DFT results

- osbornite (NTi), substitutional Pt on the Ti site, 1-in-27 replacement: HSE06 electronic density of states near the Fermi level (within about 0.4 eV) 0.282 states/eV per atom
- Ni3Ti-type Pt3Ti, substitutional Ag on the Ti site (site 1 of 2), 1-in-8 replacement: r²SCAN electronic density of states near the Fermi level (within about 0.4 eV) 0.540 states/eV per atom
- Zr2Si (space group I4/mcm), Na substituting for Si, 6.25% Na: HISS electronic density of states near the Fermi level (within about 0.4 eV) 0.360 states/eV per atom
- C4Ta2WZr (space group I-4m2): PBEsol electronic density of states near the Fermi level (within about 0.4 eV) 0.361 states/eV per atom
- As3InPd4Sr2 (space group C222), substitutional Na on the Sr site, 1-in-6 replacement: HSE06 electronic density of states near the Fermi level (within about 0.4 eV) 0.417 states/eV per atom
- Ir23Nb8Ta (space group P4/mmm): HSE06 electronic density of states near the Fermi level (within about 0.4 eV) 0.301 states/eV per atom
- Ba2Co5Ge4 (space group C2/m): GAM electronic density of states near the Fermi level (within about 0.4 eV) 0.877 states/eV per atom, spin polarization near the Fermi level -32.86 %, max. atomic spin moment m_s 1.455 Bohr magnetons
- Pd14SnTi (space group P4/mmm), neutral Pd vacancy (site 4 of 5), 32-atom host supercell: r²SCAN electronic density of states near the Fermi level (within about 0.4 eV) 0.902 states/eV per atom
- ScCo2Mg (space group Cmcm): HSE06 electronic density of states near the Fermi level (within about 0.4 eV) 0.427 states/eV per atom
- Zr2MoGe6 (space group C222), neutral Mo vacancy, 36-atom cell: SCAN electronic density of states near the Fermi level (within about 0.4 eV) 0.355 states/eV per atom
- Co5Hf (space group F-43m), neutral Co antisite on the Hf site, 24-atom host supercell: LDA electronic density of states near the Fermi level (within about 0.4 eV) 1.491 states/eV per atom, spin polarization near the Fermi level -62.63 %, net spin magnetization integrated over the cell 29.96 Bohr magnetons, max. atomic spin moment m_s 1.726 Bohr magnetons
- AsNb7P7Ta (space group P2), neutral Ta antisite on the Nb site (site 1 of 5), 32-atom host supercell: rev-vdW-DF2 electronic density of states near the Fermi level (within about 0.4 eV) 0.270 states/eV per atom
- Pd3S (space group Cmcm), substitutional Te on the S site, dopant: Te, 12.5%: r²SCAN+SOC electronic density of states near the Fermi level (within about 0.4 eV) 0.498 states/eV per atom
- CaFe2Ni3 (space group P6/mmm), substitutional Hf on the Ca site, 1-in-6 replacement: r²SCAN electronic density of states near the Fermi level (within about 0.4 eV) 0.558 states/eV per atom, spin polarization near the Fermi level -46.86 %, max. atomic spin moment m_s 3.024 Bohr magnetons
- TiTa3Co7Cu (space group P3m1), Ir substituting for Co (next to 6 Co), 1 in 21: r²SCAN (remark: doubtful) electronic density of states near the Fermi level (within about 0.4 eV) 1.022 states/eV per atom, spin polarization near the Fermi level -6.49 %, net spin magnetization integrated over the cell 30.21 Bohr magnetons, max. atomic spin moment m_s 1.666 Bohr magnetons
- NNi3Zn (space group Pm-3m), substitutional O on the N site, 1-in-8 replacement: MS-PBEl electronic density of states near the Fermi level (within about 0.4 eV) 0.668 states/eV per atom